Computed values

| Compound | Method | Unit-cell parameter a [Å] | Density ρ [g/cm³] | Mean nearest-neighbour distance [Å] | Minimum distance between any two atoms [Å] | experiment |
|---|---|---|---|---|---|---|
| zinc-blende CdO | DFT-PBEsol | 5.066 | 6.559 | 2.194 | 2.194 | CdO (monteponite, Fm-3m): density = 8.2386 g/cm³ (X-ray) |